triclinic SrCuW2O8 in P-1, substitutional Ba impurity at the Sr site (BaSr), substitution level 1/4 by PBEsol => calculated widest gap near the Fermi level 1.488 eV, calculated gap between filled and empty levels 0.111 eV
MgIrZn in Imma by HSE06 => energy of formation -0.38 eV/atom
orthorhombic Ni3Sn in Pmmn, (001) face, 4.5 Å thick film by r2SCAN => density of states within about 0.2 eV of the Fermi level 1.296 states/eV per atom
trigonal Ba3Au2Zn2P4 in P-3m1, substitutional Ag impurity at the Zn site (AgZn), substitution level 1/8 by HSEsol => density of states within about 0.4 eV of the Fermi level 0.058 states/eV per atom